Computed values

diamond cubic Si (Fd-3m), Re(Si) center, net spin 2 μB at charge +1 and 1 μB at charge 0
functional: HSE06
offset ΔQ of the potential energy curve minima for charge states +1 and 0: 0.62 amu^½ Å
largest atomic displacement between the +1 and 0 charge states: 0.04 Å